Within DFT (r2SCAN), the (103) surface of tetragonal MgIn2S4 in I-42m, No. 121 is found to have a surface energy of 0.6 J/m2.

The (100) surface of tetragonal Cu2Cd3Ge4S12 in I-4, No. 82 was studied in DFT (r2SCAN), where its surface energy equals 0.8 J/m2.

Within r2SCAN+rVV10, the (100) surface of monoclinic RbKPbSnBr2Cl4 in P21/m, No. 11 is found to have a surface energy of 0.2 J/m2.

Within DFT (r2SCAN), the (110) surface of cubic SrAcAlTiO6 in F-43m, No. 216 is found to have a surface energy of 1.5 J/m2.

Within DFT (r2SCAN), the (11-20) surface of GaAl2GeSiAs3 in R3m is found to have a surface energy of 0.9 J/m2.

Within DFT (r2SCAN), the (0001) surface of hexagonal BeSi2B2 in P63mc, No. 186 (remark: may be polar) is found to have a surface energy of 1.7 J/m2.

The (102) surface of Ba4Sb2Te in Pnma was studied in r2SCAN+rVV10, where its surface energy equals 0.6 J/m2.

Within DFT (r2SCAN), the (101) surface of CrB-type ZrSi is found to have a surface energy of 1.6 J/m2.

The (011) surface of orthorhombic Cr2B was studied in DFT (r2SCAN), where its surface energy equals 3.1 J/m2.

The (120) surface of orthorhombic La2FeB10 in Pbam, No. 55 was studied in DFT (r2SCAN), where its surface energy equals 2.6 J/m2.

The (12-30) surface of hexagonal WSe in P63/m, No. 176 was studied in DFT (r2SCAN), where its surface energy equals 0.0 J/m2.

The (311) surface of MnAuSn in F-43m was studied in DFT (r2SCAN), where its surface energy equals 1.1 J/m2.

The (110) surface of tetragonal TiNb3SiS4 in I4/mcm, No. 140 was studied in DFT (r2SCAN), where its surface energy equals 0.0 J/m2.

The (10-12) surface of hexagonal ordered AcSb0.5P0.5 in P63/mmc, No. 194 was studied in r2SCAN+rVV10, where its surface energy equals 1.0 J/m2.

The (11-22) surface of hexagonal Ni4As3P2 in P-6m2, No. 187 (spin polarization neglected) was studied in DFT (r2SCAN), where its surface energy equals 0.9 J/m2.

The (101) surface of tetragonal ordered Hf0.5Zr0.5O2 in P-4m2, No. 115 was studied in DFT (r2SCAN), where its surface energy equals 1.3 J/m2.